Calculations on InIrLi2 in I4/mmm with PET-OMat-S (machine-learned potential) yield a lowest optical phonon frequency at Γ (imaginary shown as negative) of 101.2 cm-1.

Calculations on ScGaH4F2 in I4/mmm with SevenNet-0 (machine-learned potential) yield a lowest optical phonon frequency at Γ (imaginary shown as negative) of -417.7 cm-1.

Calculations on SrCu2Se4 in I4_1/a, No. 88 with MACE-MPA-0 (machine-learned potential) yield a lowest optical phonon frequency at Γ (imaginary shown as negative) of 42.32 cm-1.

Calculations on Hf2ZrN in Cmmm, No. 65 with GGA-PBEsol yield a lowest optical phonon frequency at Γ (imaginary shown as negative) of 119.6 cm-1.

Calculations on lanthanum disilicide in I4_1/amd, No. 141 (using the CmSi2 lattice constants) with GGA-PBEsol yield a lowest optical phonon frequency at Γ (imaginary shown as negative) of 136.3 cm-1.

With SevenNet-0 (machine-learned potential), we obtain for BaCaZn4As4 in Cmmm, No. 65 a lowest optical phonon frequency at Γ (imaginary shown as negative) of -52.96 cm-1.

With MACE-MPA-0 (machine-learned potential), we obtain for RuPd4CoSi3 in Amm2, No. 38 a lowest optical phonon frequency at Γ (imaginary shown as negative) of 64.63 cm-1.

With MACE-MPA-0 (machine-learned potential), we obtain for PtCu3Al in Imm2, No. 44 a lowest optical phonon frequency at Γ (imaginary shown as negative) of 86.94 cm-1.

With MACE-MPA-0 (machine-learned potential), we obtain for Mg2TaN3 in C2/c, No. 15 a lowest optical phonon frequency at Γ (imaginary shown as negative) of 86.18 cm-1.

Calculations on Ba2SnZr3O9 in P4/mmm, No. 123 with MACE-MPA-0 (machine-learned potential) yield a lowest optical phonon frequency at Γ (imaginary shown as negative) of -147.2 cm-1.

Calculations on MnGeBr4 in C2/m with rVV10 yield a lowest optical phonon frequency at Γ (imaginary shown as negative) of 57.75 cm-1.

With SevenNet-0 (machine-learned potential), we obtain for Al7NP3As3 in R3m a lowest optical phonon frequency at Γ (imaginary shown as negative) of 41.99 cm-1.

With GGA-PBEsol, we obtain for BaSrSn2Se4 in P2/m, No. 10 a lowest optical phonon frequency at Γ (imaginary shown as negative) of 23.23 cm-1.

Calculations on SnGeO4 in Cmmm, No. 65 with r²SCAN yield a lowest optical phonon frequency at Γ (imaginary shown as negative) of 133.2 cm-1.

Calculations on Eu2H3I in P-3m1, No. 164 with SevenNet-l3i5 (machine-learned potential) yield a lowest optical phonon frequency at Γ (imaginary shown as negative) of 61.07 cm-1.

With DFT-LDA, we obtain for wurtzite InN in P63mc (+0.75% biaxial strain in the (0001) plane) a lowest optical phonon frequency at Γ (imaginary shown as negative) of 86.52 cm-1.

With MACE-MPA-0 (machine-learned potential), we obtain for RuFe2ZnC in P4/mmm, No. 123 a lowest optical phonon frequency at Γ (imaginary shown as negative) of 88.30 cm-1.

Calculations on BaSrZr3O8 in Cm, No. 8 with MACE-MPA-0 (machine-learned potential) yield a lowest optical phonon frequency at Γ (imaginary shown as negative) of 88.50 cm-1.

With PET-OMAD-S (machine-learned potential), we obtain for HfMo3N4 in C2/m a lowest optical phonon frequency at Γ (imaginary shown as negative) of 129.9 cm-1.

With PET-MAD-S 1.6 (machine-learned potential), we obtain for WMoO6 in R3m, No. 160 a lowest optical phonon frequency at Γ (imaginary shown as negative) of -51.62 cm-1.

Calculations on Nb2Au in I4/mcm, No. 140 with GGA-PBEsol yield a lowest optical phonon frequency at Γ (imaginary shown as negative) of 28.56 cm-1, a spectral reflectance at 589 nm of 59.71 %, an index of refraction at 589 nm of 3.324, an optical extinction coefficient at a wavelength of 589 nm of 3.782, an index of refraction at 193 nm of 1.541 and an optical extinction coefficient at a wavelength of 193 nm of 1.646.

With GGA-PBEsol, we obtain for Ba2ZnWO6 in Fm-3m a lowest optical phonon frequency at Γ (imaginary shown as negative) of 102.0 cm-1.

With GGA-PBEsol, we obtain for NaRuO3 in P2_1/c, No. 14 a lowest optical phonon frequency at Γ (imaginary shown as negative) of 26.02 cm-1.

With GGA-PBEsol, we obtain for Sc2TiPd in P4/mmm, No. 123 a lowest optical phonon frequency at Γ (imaginary shown as negative) of 132.2 cm-1.